Within r²SCAN, a neutral nitrogen vacancy (V_{N}) (next to 4 Nb and 2 Ta) in Nb3TaN4 in Amm2 (24-atom supercell) is found to have a mean outward shift of the defect site's first shell of neighbours of 0.017 Å and a largest shift of a host atom of 0.024 Å.

A neutral Nb-on-Ga antisite in Ba2GaNbO6 in P4/mmm (40-atom cell) was studied in r²SCAN, where its mean outward shift of the defect site's first shell of neighbours equals -0.043 Å and its largest shift of a host atom equals 0.097 Å.